Calculated properties

r2SCAN+rVV10 predicts that a Si atom (in Cl3Si; bonded to 3 Cl, and to O of the surface) of reacted SiCl4 (split into Cl3Si (on O) and CH3Cl (with CH3 from the slab, with no bond to the surface)) on α-cristobalite SiO2(101) with a surface OCH3 density of 4.9 nm⁻² (coverage = 0.61/nm2) (remark: other products may be lower) has a d_min(Si–Cl) of 2.02 angstrom, a Si-Cl bond length (max) of 2.04 angstrom, an adsorbate–surface Si–O bond length of 1.59 angstrom and a height above the topmost non-hydrogen atom of the adsorbate-free surface of 0.7 angstrom.